ZnCN2 (zinc carbodiimide) (space group C2, No. 5), arsenic at the nitrogen position (As_N), 1 of 16 replaced by DFT (r2SCAN) -> substitution energy E_sub 2.30 eV
ilmenite-type LiNbO3 (space group R-3), Pd substituting for Li, 1 in 8 by mBEEF (remark: doubtful: it includes the strain energy of another functional's geometry) -> substitution energy E_sub 5.20 eV
Pb8 S3 Se3 Te2 (space group Pm, No. 6), indium at the lead position (In_Pb) (site 1 of 8), 1 of 16 replaced by DFT (PBEsol) -> substitution energy E_sub 0.56 eV
α-calcium difluoride, nickel at the calcium position (Ni_Ca), 1 of 8 replaced by hybrid DFT (HSE06) (remark: doubtful: it includes the strain energy of another functional's geometry) -> substitution energy E_sub 6.51 eV
Cu3Au-type Pt3In, germanium at the indium position (Ge_In), 1 of 8 replaced by hybrid DFT (HSE06) -> substitution energy E_sub 0.49 eV
Ti2AlN (space group P63/mmc), Pb substituting for Ti, 1 in 16 by DFT (r2SCAN) -> substitution energy E_sub 5.13 eV
Hf1 Pt1 Si1 (space group Pnma, No. 62), bismuth at the silicon position (Bi_Si), 1 of 8 replaced by hybrid DFT (HSE06) (remark: doubtful: it includes the strain energy of another functional's geometry) -> substitution energy E_sub 3.24 eV
RbPO3 (space group P21/c), K substituting for Rb, 1 in 8 by DFT (r2SCAN) (remark: doubtful: the cell isn't fully relaxed) -> substitution energy E_sub 0.03 eV
BaAuCu (space group P-6m2), Li substituting for Au, 1 in 8 by DFT (r2SCAN) -> substitution energy E_sub 1.58 eV
NbMo3S3Se5 (space group Cm), N substituting for S (next to 2 Mo and 1 Nb), 1 in 6 by r²SCAN+D3(BJ) -> substitution energy E_sub 1.78 eV
β′-Mg9Si5, germanium at the silicon position (Ge_Si) (site 2 of 3), 1 of 10 replaced by r²SCAN+SOC -> substitution energy E_sub -0.35 eV
Ag2 Co1 Sc6 (space group Amm2, No. 38), zirconium at the scandium position (Zr_Sc) (site 2 of 4), 1 of 18 replaced by MACE-MPA-0 (machine-learned potential) (remark: doubtful) -> substitution energy E_sub 0.08 eV
HfTaCN (space group P3m1), Si substituting for C, 1 in 9 by DFT (r2SCAN) -> substitution energy E_sub 4.58 eV
LiInSe2 (lithium selenoindate) (space group I41/amd, No. 141), chlorine at the selenium position (Cl_Se), 1 of 16 replaced by DFT (r2SCAN) -> substitution energy E_sub -0.98 eV
ordered Sc0.875Al0.125N (space group P2/m, No. 10), arsenic at the nitrogen position (As_N) (site 3 of 4), 1 of 16 replaced by hybrid DFT (HSE06) (remark: doubtful: it includes the strain energy of another functional's geometry) -> substitution energy E_sub 5.02 eV
r-TiAl2, tungsten at the aluminum position (W_Al) (next to 8 Al and 4 Ti), 1 of 16 replaced by DFT (r2SCAN) -> substitution energy E_sub 1.03 eV
Al6 Ta1 V1 (space group P4/mmm, No. 123), zirconium at the tantalum position (Zr_Ta), 1 of 4 replaced by WC (remark: doubtful: it includes the strain energy of another functional's geometry) -> substitution energy E_sub -0.54 eV
Ni9 Sc2 V1 (space group P4/mmm, No. 123), tungsten at the vanadium position (W_V), 1 of 4 replaced by PET-MAD-S 1.6 (machine-learned potential) -> substitution energy E_sub 0.72 eV
RhNi5In3Sn3 (space group Pmm2), Ga substituting for Sn (next to 3 In, 4 Ni and 2 Rh), 1 in 6 by PET-OMAD-S (machine-learned potential) -> substitution energy E_sub -0.07 eV
Be2 Ge1 P4 Sn1 (space group I-4, No. 82), silicon at the germanium position (Si_Ge), 1 of 4 replaced by DFT (PBEsol) -> substitution energy E_sub -0.38 eV
Fe2Si (diiron silicide) (space group P-62m, No. 189), osmium at the iron position (Os_Fe) (13-fold site), 1 of 18 replaced by DFT (PBEsol) (remark: doubtful: it relaxed to a cell whose proportions differ from the given one's by over 8%) -> substitution energy E_sub 0.57 eV
Hf1 Se6 Sn2 (space group R-3, No. 148), phosphorus at the selenium position (P_Se), 1 of 24 replaced by r²SCAN+D3(BJ) -> substitution energy E_sub 2.16 eV
Ge2 Hf3 (space group P4/mbm, No. 127), palladium at the germanium position (Pd_Ge), 1 of 12 replaced by vdW-DF2 (remark: doubtful: it includes the strain energy of another functional's geometry) -> substitution energy E_sub 0.34 eV
B20 nickel monosilicide (space group P213, No. 198), iron at the nickel position (Fe_Ni), 1 of 16 replaced by DFT (PBEsol) -> substitution energy E_sub -0.79 eV
Al2 Co1 Fe1 (space group Pmma, No. 51), tin at the aluminum position (Sn_Al) (next to 2 Co and 6 Fe), 1 of 16 replaced by DFT (r2SCAN) (remark: doubtful: the cells may be in different spin or electronic states, so their differences needn't come from the stated change) -> substitution energy E_sub 1.01 eV
P4 Rh6 Sc1 (space group P-6, No. 174), silver at the rhodium position (Ag_Rh) (11-fold site), 1 of 18 replaced by DFT (r2SCAN) -> substitution energy E_sub 1.93 eV
Ag1 Al4 Ga3 Sr2 (space group P-4m2, No. 115), cadmium at the silver position (Cd_Ag), 1 of 4 replaced by TM (remark: doubtful: it includes the strain energy of another functional's geometry) -> substitution energy E_sub 0.16 eV
La2Ni3MnGe4 (space group P-4m2), In substituting for Ge (site 1 of 3), 1 in 16 by DFT (PBEsol) -> substitution energy E_sub 1.02 eV
Al1 B2 Ir5 Mg2 (space group P4/mbm, No. 127), platinum at the iridium position (Pt_Ir) (4-fold site), 1 of 20 replaced by DFT (PBEsol) -> substitution energy E_sub -0.06 eV
Ga2 Ge1 Na2 S6 (space group Fdd2, No. 43), lead at the germanium position (Pb_Ge), 1 of 4 replaced by DFT-LDA (remark: doubtful: it includes the strain energy of another functional's geometry) -> substitution energy E_sub 1.33 eV
cubic antiperovskite Ba3SnO, phosphorus at the oxygen position (P_O), 1 of 8 replaced by BEEF-vdW (remark: doubtful) -> substitution energy E_sub 4.49 eV
Mo1 Si2 Zr3 (space group Pmc21, No. 26), manganese at the molybdenum position (Mn_Mo), 1 of 4 replaced by DFT (r2SCAN) (remark: doubtful: it includes the strain energy of another functional's geometry) -> substitution energy E_sub 0.69 eV